Simulation summary

| Crystal | Space group | System | Method | Remark | Formation energy [eV] |
|---|---|---|---|---|---|
| SnSi2Ge3 | Pmm2, #25 | neutral Ge vacancy (V_{Ge}) (site 6 of 6), 24-atom simulation cell, with respect to the elemental phases | DFT-HSE06 | doubtful: it includes the strain energy of another functional's geometry | 2.98 |
| Mo2Ru3Si3Ge2 | P2/m, #10 | neutral Mo vacancy (V_{Mo}), 30-atom simulation cell, with respect to the elemental phases | r2SCAN+SOC | doubtful: it includes the strain energy of another functional's geometry | 0.51 |
| ordered Ge0.875Si0.125 | Pm, #6 | neutral Si on the Ge site (Si_{Ge}) (site 6 of 7), 32-atom supercell, Si-rich conditions | MACE-MPA-0 (machine-learned potential) | - | 0.05 |
| Ga2AlP2As | Pmm2, #25 | neutral O in an interstitial position (O_{i}), 24-atom simulation cell, with respect to the elemental phases | DFT-r2SCAN | - | -1.33 |
| Mg3HfZr12 | P4/mmm | neutral Hf interstitial, 32-atom cell, from the pure elements | optB86b-vdW | doubtful: it includes the strain energy of another functional's geometry | 3.74 |
| Mn3Ga4 | R-3m, #166 | neutral Ga vacancy (V_{Ga}) (11-fold site), 28-atom supercell, Ga-rich conditions | DFT (LDA) | doubtful: it includes the strain energy of another functional's geometry | 2.15 |
| CsAgSiAs2 | C2/m, #12 | neutral As vacancy (V_{As}), 30-atom simulation cell, with respect to the elemental phases | PET-OMat-S+D3(BJ) (machine-learned potential) | - | 1.82 |
| Co6Hf2ZrSi6 | C2/m, #12 | neutral Hf vacancy (V_{Hf}), 30-atom simulation cell, with respect to the elemental phases | DFT-HSE06 | doubtful: it includes the strain energy of another functional's geometry | 4.39 |
| La2Cu4AlSn3 | P-4m2, #115 | neutral Al on the La site (Al_{La}), 30-atom simulation cell, with respect to the elemental phases | DFT-r2SCAN | - | 4.02 |
| Ti8AlC4 | C2/m, #12 | neutral native C interstitial (C_{i}), 26-atom simulation cell, with respect to the elemental phases | DFT-HSE06 | doubtful: it includes the strain energy of another functional's geometry | -0.83 |
| BaMo6Te8 | R-3 | neutral Mo-on-Te antisite (3-fold site), 30-atom cell, from the pure elements | r2SCAN+SOC | doubtful: it includes the strain energy of another functional's geometry | 3.83 |
| Ni2CuAl5 | R3m, #160 | neutral Ni vacancy (V_{Ni}) (12-fold site), 32-atom simulation cell, with respect to the elemental phases | MACE-MPA-0 (machine-learned potential) | - | 1.20 |
| ordered PbS0.75Se0.25 | Fmm2, #42 | neutral S on the Se site (S_{Se}), 32-atom simulation cell, with respect to the elemental phases | DFT-PBEsol | - | -0.11 |
| Ti3CrC4 | R-3m, #166 | neutral Ti vacancy (V_{Ti}) (site 2 of 2), 32-atom simulation cell, with respect to the elemental phases | r2SCAN+rVV10 | doubtful: it includes the strain energy of another functional's geometry | 9.15 |
| Y6SiAs2Se3 | C2/m, #12 | neutral Se on the As site (Se_{As}), 36-atom simulation cell, with respect to the elemental phases | DFT-PBEsol | - | -0.57 |
| AgCuFe2O4 | P-6m2, #187 | neutral Ag on the Fe site (Ag_{Fe}), 32-atom simulation cell, with respect to the elemental phases | DFT-r2SCAN | - | 4.48 |
| BaLaNO | R3m | neutral Ba-on-La antisite, 28-atom cell, from the pure elements | r2SCAN+D4 | - | 3.02 |
| Sr2FeNiO6 | Fm-3m, #225 | neutral Ni vacancy (V_{Ni}), 40-atom simulation cell, with respect to the elemental phases | DFT-PBEsol | - | 4.46 |
| ordered Ga0.5Al0.5P0.5Sb0.5 | P3m1, #156 | neutral P vacancy (V_{P}) (site 2 of 3), 48-atom simulation cell, with respect to the elemental phases | r2SCAN+D3(BJ) | doubtful | 2.81 |
| Sr2Mg6Zn3 | P31m, #157 | neutral Mg vacancy (V_{Mg}) (8-fold site), 33-atom simulation cell, with respect to the elemental phases | DFT-r2SCAN | - | 0.73 |
| NiSnTe4 | P2/m, #10 | neutral Te vacancy (V_{Te}) (next to 2 Ni), 24-atom simulation cell, with respect to the elemental phases | GAM | doubtful: it includes the strain energy of another functional's geometry | -0.65 |
| ordered TaMoSe2.5Te1.5 | P1, #1 | neutral Mo vacancy (V_{Mo}) (site 1 of 2), 24-atom simulation cell, with respect to the elemental phases | r2SCAN+rVV10 | - | 3.76 |
| Ba2Pt6AlP | R-3m, #166 | neutral Al on the Pt site (Al_{Pt}), 30-atom simulation cell, with respect to the elemental phases | SOGGA | doubtful: it includes the strain energy of another functional's geometry | 0.11 |
| ordered Sn0.25Si0.25Ge0.5 | Pmc2_1, #26 | neutral Ge on the Si site (Ge_{Si}) (site 2 of 2), 32-atom simulation cell, with respect to the elemental phases | MACE-MPA-0 (machine-learned potential) | - | -0.16 |